DFT results

## a-SiO2 with 4.1 F atoms/nm², etch step (*O)2SiF2 + CH3F(g) → (*O)SiF3 + *OCH3 (CH3F breaking the Si-O back bond), Si center, neighbors before reaction F (1.56 Å), F (1.58 Å), O (1.60 Å) and O (1.61 Å), scission of the 1.61 Å bond, 1.45 nm² cell
r2SCAN+rVV10 results
remark: one edge is a state of the slab's back; one patch of a glass that a learned potential made; one site of one small amorphous model; the surface is metastable, as it has a lower form
highest occupied level of the slab (before the step, relative to vacuum): -8.84 eV
lowest unoccupied level of the slab (before the step, relative to vacuum): -2.35 eV

## cubic RuAl in #221, uniaxial tension along [100] superimposed on a constant hydrostatic pressure of 8 GPa, other stress components relaxed, stress and strain relative to the hydrostatic state
RPBE results
true tensile stress (at 1% tensile strain): 2.28 GPa
true tensile stress (at 2.5% tensile strain): 5.50 GPa
true tensile stress (at 5% tensile strain): 10.4 GPa
true tensile stress (at 7.5% tensile strain): 14.7 GPa
true tensile stress (at 10% tensile strain): 18.5 GPa
true tensile stress (at 12.5% tensile strain): 21.6 GPa